crystal, system, functional, remark, initial-state In 1s core-level shift (CLS) from the mean In binding energy in the defect-free film [eV], initial-state In 1s core-level binding energy shift relative to the same atom in the defect-free structure [eV]
amorphous oxide of In and Zn in the atomic ratio 2:1, "In atom (bonded to 6 O; 3.71 Å from the defect) at an O vacancy holding one H (charge -1; as H on metal; the missing O was bonded to 4 In; nearest metals In at 2.0 Å, In at 2.2 Å, In at 2.3 Å, In at 2.6 Å and Zn at 3.5 Å)", DFT (r2SCAN), "not checked against measurements; a learned potential made the glass; it may ionize in a larger cell; metals trap two of the electrons, and in HSE06 such forms are almost never as stable as charge +1; without the cell's charged background, about 0.2 eV higher per unit of positive charge; with the core hole its sign may differ", 0.11, -0.03
amorphous In-Ga-Zn oxide (In:Ga:Zn = 3:1:1), "In atom (bonded to 6 O; 3.69 Å from the defect) at an O vacancy holding two H (charge 0; as two H on metals; the missing O was bonded to 2 In and 1 Ga; nearest metals In at 1.8 Å, Ga at 2.0 Å, In at 2.9 Å, Zn at 3.1 Å and In at 3.3 Å)", DFT (r2SCAN), not checked against measurements; a learned potential made the glass; includes a lasting rearrangement of the glass; with the core hole its sign may differ, -0.45, -0.22
amorphous InGaZnO4 (cooled at 270 K/ps), "In atom (bonded to 6 O; 2.98 Å from the defect) at interstitial H (charge +1; as a hydroxyl; nearest metals Zn at 2.3 Å, Zn at 2.5 Å, Ga at 2.7 Å, Ga at 3.0 Å and In at 3.0 Å)", DFT (r2SCAN), "not checked against measurements; a learned potential made the glass; without the cell's charged background, about 0.2 eV higher per unit of positive charge; with the core hole its sign may differ", -0.06, -0.01
glassy In2O3, "In atom (bonded to 6 O and 1 H; to 6 O without the defect; 2.23 Å from the defect) at interstitial H (charge -1; as H on metal; nearest metals In at 1.7 Å, In at 2.2 Å, In at 2.6 Å, In at 2.8 Å and In at 2.9 Å)", DFT (r2SCAN), "not checked against measurements; a learned potential made the glass; usually not the lowest form at this charge; without the cell's charged background, about 0.2 eV higher per unit of positive charge; with the core hole its sign may differ", 0.17, 0.10
amorphous In-Ga-Zn oxide (In:Ga:Zn = 4:1:1), "In atom (bonded to 5 O; 3.50 Å from the defect) at an O vacancy with one H 3.6 Å away (charge -1; as H on metal; the missing O was bonded to 2 In, 1 Ga and 1 Zn; the metals nearest to the vacant site are Zn at 1.8 Å, In at 1.8 Å, Zn at 2.5 Å, In at 2.7 Å and In at 3.5 Å)", DFT (r2SCAN), "not checked against measurements; a learned potential made the glass; it may ionize in a larger cell; metals trap two of the electrons, and in HSE06 such forms are almost never as stable as charge +1; without the cell's charged background, about 0.2 eV higher per unit of positive charge; with the core hole its sign may differ", 0.11, 0.14
amorphous In-Zn oxide (In:Zn = 5:1), "In atom (bonded to 5 O and 1 H; to 5 O without the defect; 1.83 Å from the defect) at interstitial H (charge -1; as H on metal; nearest metals In at 1.7 Å, In at 1.8 Å, In at 2.7 Å, Zn at 3.4 Å and Zn at 3.6 Å)", DFT (r2SCAN), "not checked against measurements; a learned potential made the glass; usually not the lowest form at this charge; without the cell's charged background, about 0.2 eV higher per unit of positive charge; with the core hole its sign may differ", -0.31, -0.25
amorphous oxide of In and Zn in the atomic ratio 1:2, "In atom (bonded to 5 O; 2.12 Å from the defect) at an O vacancy (charge +2; the missing O was bonded to 2 In and 1 Zn; nearest metals In at 2.1 Å, Zn at 2.2 Å, In at 2.3 Å, Zn at 2.6 Å and Zn at 3.2 Å)", DFT (r2SCAN), "not checked against measurements; a learned potential made the glass; without the cell's charged background, about 0.2 eV higher per unit of positive charge; with the core hole its sign may differ", 0.36, 0.38
a-In–Ga–Zn–O with cation ratio In:Ga:Zn = 1:2:1, "In atom (bonded to 6 O; 3.90 Å from the defect) at an O vacancy (charge 0; the missing O was bonded to 1 In and 2 Ga; nearest metals Ga at 1.5 Å, Ga at 1.6 Å, In at 2.3 Å, Zn at 2.9 Å and Zn at 2.9 Å)", DFT (r2SCAN), not checked against measurements; a learned potential made the glass; with the core hole its sign may differ, 0.66, -0.04
amorphous oxide of In and Ga in the atomic ratio 2:1, "In atom (bonded to 5 O; to 6 O without the defect; 2.78 Å from the defect) at interstitial H (charge +1; as a hydroxyl; nearest metals In at 2.5 Å, In at 2.6 Å, In at 2.8 Å, Ga at 2.9 Å and In at 3.0 Å)", DFT (r2SCAN), "not checked against measurements; a learned potential made the glass; includes a lasting rearrangement of the glass; without the cell's charged background, about 0.2 eV higher per unit of positive charge; with the core hole its sign may differ", 0.09, 0.09
amorphous In-Ga-Zn oxide (In:Ga:Zn = 2:1:3), "In atom (bonded to 5 O and 1 H; to 6 O without the defect; 1.88 Å from the defect) at an O vacancy with two H 3.6 and 3.9 Å away (charge +2; as one H on metal and a hydroxyl; the missing O was bonded to 1 In and 3 Zn; the metals nearest to the vacant site are Zn at 1.7 Å, Zn at 2.2 Å, Zn at 2.2 Å, In at 2.5 Å and Zn at 3.0 Å)", DFT (r2SCAN), "not checked against measurements; a learned potential made the glass; without the cell's charged background, about 0.2 eV higher per unit of positive charge; with the core hole its sign may differ", 0.28, 0.02
a-In–Ga–Zn–O with cation ratio In:Ga:Zn = 3:2:1, "In atom (with a share of the trapped electrons; neighbours O at 2.15, 2.23, 2.23 and 2.33 Å; nearest metal Zn at 2.97 Å; 1.74 Å from the defect) at an O vacancy (charge 0; the missing O was bonded to 1 In, 1 Ga and 2 Zn; nearest metals In at 1.7 Å, Zn at 1.9 Å, Zn at 2.2 Å, Ga at 2.6 Å and In at 3.6 Å)", DFT (r2SCAN), not checked against measurements; a learned potential made the glass; includes a lasting rearrangement of the glass; with the core hole its sign may differ, 0.35, 0.08
amorphous oxide of In and Ga in the atomic ratio 1:1, "In atom (bonded to 4 O and 1 H; to 5 O without the defect; 2.12 Å from the defect) at an O vacancy holding one H (charge +1; as H on metal; the missing O was bonded to 1 In and 2 Ga; nearest metals Ga at 1.9 Å, In at 2.2 Å, Ga at 2.4 Å, Ga at 2.9 Å and Ga at 3.5 Å)", DFT (r2SCAN), "not checked against measurements; a learned potential made the glass; without the cell's charged background, about 0.2 eV higher per unit of positive charge; with the core hole its sign may differ", 0.76, 0.53